Cd4Zn2Se2Te3S (P1), (100)-plane biaxial strain: +1% / HSE / calculated minimum direct band gap: 1.610 eV / strain energy per atom: 1.653 meV atom⁻¹ / mean in-plane stress (negative in compression): 0.892 GPa